First-principles data

Formula & Case & Theory & Remark & Log10 of the reaction probability per collision from the gas (300 °C, if the layer doesn't block it) \\
\hline
(CH3)2NNH2* → CH3N(CH2)NH2* + H* on Ru(0001) precovered with 2.9 CH2CHCH2/nm² & A = 1.02 nm² & harmonic transition-state theory on optB88-vdW//rev-vdW-DF2 & the same calculation in rev-vdW-DF2 missed its lab check on clean surfaces' barriers; any barrier to entering the layer is left out; may be too fast, as any rise to the separated fragments isn't counted & -2.3 \\
reaction MoH2Cp2* → MoH2(Cp)* + (Cp)* on Mo(321) precovered with 6.6 CO per nm² & 1.67 nm² cell & harmonic transition-state theory on r2SCAN+rVV10//rev-vdW-DF2 & the same calculation in rev-vdW-DF2 missed its lab check on clean surfaces' barriers; the barrier may be too high, as the path starts above the reactants' lowest state; may be too fast, as any rise to the separated fragments isn't counted & 0.0 \\
reaction Ir(cod)(Cp)* → Ir(cod)* + (Cp)* on Ir(111) precovered with 7.4 O per nm² & 1.61 nm² cell, cod: 1,5-cyclooctadiene & harmonic transition-state theory on optB88-vdW//rev-vdW-DF2 & the same calculation in rev-vdW-DF2 missed its lab check on clean surfaces' barriers; any barrier to entering the layer is left out; DFT didn't follow the whole path; may be too fast, as any rise to the separated fragments isn't counted & -4.4 \\
reaction Rh(C2H4)2(Cp)* → Rh(C2H4)2* + (Cp)* on Rh(111) precovered with 7.6 CO per nm² & 1.57 nm² cell & harmonic transition-state theory on RPBE//rev-vdW-DF2 & any barrier to entering the layer is left out; DFT didn't follow the whole path; may be too fast, as any rise to the separated fragments isn't counted & -14.4 \\